{"formula": "Co(CH₃N(CH₃)CH₂CHN(CH₃)CH₃) adsorbed at the Co/Si-terminated (110) face of CoSi₂", "xc": "rev-vdW-DF2", "internal C-C bond length of the adsorbate [Å]": 1.53}
{"formula": "AlH2(Me-amd) adsorbed on Al-terminated NiAl(100)", "case": "Me-amd: N,N'-dimethylacetamidinate", "xc": "rev-vdW-DF2", "internal C-C bond length of the adsorbate [Å]": 1.53, "r_max(Al–H), adsorbate-internal bonds [Å]": 1.76}